Q: What does DFT-PBEsol give for the (110) surface plane of Ca₃Pt₄Ga₂ intermetallic (C2/m) (film thickness 7.8 Å)?
A: The surface energy is 1.14 J/m².

Q: What does MEAM (force field) give for the (101̄0) surface plane of CoV intermetallic (P6₃/mmc) (film thickness 12.2 Å)?
A: The surface energy is 2.42 J/m².